DFT results

At the r²SCAN level, Mn2AlCr3Se8 (R-3m, No. 166) shows an in-plane (ab) electron effective mass of 0.69 m_0 and a conduction-band effective mass along c of 0.41 m_0.
According to r²SCAN, SrMn2P2 (I4/mmm, No. 139) has an in-plane (ab) electron effective mass of 1.2 m_0 and a conduction-band effective mass along c of 0.62 m_0.
According to r2SCAN+rVV10, SrBiCuTe3 (P2_1/m, No. 11) has a me* along b of 0.14 m_0, an electron effective mass m* along a direction tilted 2° from the reciprocal axis a* of 0.40 m_0 and an effective electron mass at 2° to the c direction of 1.6 m_0.
According to r²SCAN, LiGa(CO3)2 (R-3) has an in-plane (ab) electron effective mass of 0.72 m_0 and a conduction-band effective mass along c of 1.4 m_0.
According to r²SCAN, FrGaHP3O10 (C2, No. 5) has a me* (4° from [10−1]) of 0.45 m_0, a me* along b of 0.49 m_0 and an effective electron mass at 23° to the ab-plane normal of 0.50 m_0.
At the r2SCAN+rVV10 level, AgGaP2S6 (C2, No. 5) shows an electron effective mass m* along a direction tilted 6° from the reciprocal axis a* of 0.36 m_0, a me* along b of 0.40 m_0 and an effective electron mass at 6° to the c direction of 0.55 m_0.
According to r2SCAN+rVV10, MoO(AsF6)F3 (P2_1/c, No. 14) has a conduction-band effective mass along c of 24 m_0 and a me* along b of 31 m_0.
According to r2SCAN+rVV10, UHCl6 (P-1, No. 2) has an effective electron mass along a direction 13° from [010] of 8.6 m_0 and a me* (21° from [01−1]) of 26 m_0.